Task: estimate the r2SCAN+rVV10 result for the (100) surface of Ba3Sn2 (space group P4/mbm).
Answer: work function 2.28 eV